- the gas-phase protolysis WBr5 + HCl → WBr4Cl + HBr: r²SCAN-D4//ωB97X-D3(BJ) (remark: the same calculation in ωB97M-V missed its lab check on transition metals' reaction enthalpies; strong spin-orbit coupling is left out) reaction enthalpy at 298 K -1.4 kJ/mol
- homogeneous gas-phase silylation step SnCl₂ + Si₂Cl₆ → Sn(SiCl₃)Cl + SiCl₄: CCSD(T)//ωB97X-D3(BJ) (remark: not checked against measurements) reaction enthalpy at 298 K 35.0 kJ/mol
- the gas-phase reaction MoO2(acac)2 + SiH3NHSiH3 → MoO(N(SiH3)2)(acac)2(OH), second reactant: a molecular model of an imide bridge; surface modeled: silicon nitride; acac: acetylacetonate: PW6B95-D3(BJ)//ωB97X-D3(BJ) (remark: not checked against measurements) reaction enthalpy at 298 K 31.0 kJ/mol
- the gas-phase ligand exchange SiHCl2CH3 + Al(CH3)3 → SiHCl(CH3)2 + Al(CH3)2Cl: ωB97M-V//ωB97X-D3(BJ) (remark: not checked against measurements) reaction enthalpy at 298 K -79.6 kJ/mol, Gibbs energy of reaction at 100 °C and 1 bar -80.5 kJ/mol, Gibbs energy of reaction at 200 °C and 1 bar -81.0 kJ/mol, Gibbs energy of reaction at 300 °C and 1 bar -81.6 kJ/mol, Gibbs energy of reaction at 400 °C and 1 bar -82.1 kJ/mol